Calculated properties

crystal	space group	system	method	result
Ge1 Si3	No. 115	Gd_Si, ordered alloy, host site 2g (neighbors: 2 × Si, 2 × Ge, ⟨d⟩ = 2.38 Å)	r2SCAN	N_unpaired (excluding 4f, q = +1) 0.0; N_unpaired (excluding 4f, q = 0) 1; N_unpaired (excluding 4f, q = -1) 0.0
polar orthorhombic hafnium dioxide	No. 29	Er_Hf	r2SCAN	N_unpaired (excluding 4f, q = +1) 0.0; N_unpaired (excluding 4f, q = 0) 1; N_unpaired (excluding 4f, q = -1) 0.0
zinc-blende GeSi	No. 216	Er_Si	r2SCAN	N_unpaired (excluding 4f, q = +1) 0.0; N_unpaired (excluding 4f, q = 0) 1; N_unpaired (excluding 4f, q = -1) 0.0
4H-SiC	-	substitutional erbium impurity at the carbon site, on the 2a site with 4 Si neighbours at a mean 1.89 Å	r2SCAN	N_unpaired (excluding 4f, q = +5) 0.0; N_unpaired (excluding 4f, q = +4) 1; N_unpaired (excluding 4f, q = +3) 0.0; N_unpaired (excluding 4f, q = +2) 1; N_unpaired (excluding 4f, q = +1) 0.0; N_unpaired (excluding 4f, q = -1) 0.0